{"compound": "α-cristobalite SiO2(101) with 4.9 single Si-OH groups per nm²", "system": "reaction O-HfBr3* + H2S → O-HfBr2(SH)* + HBr (co-reactant's ligand exchange; following O-H* + HfBr4 → O-HfBr3* + HBr; the grafted Hf is bonded to one O and one OH of the surface), 1.63 nm² simulation cell", "method": "r2SCAN+rVV10", "Hf-S bond length of the newly formed bond in the product [angstrom]": 2.46}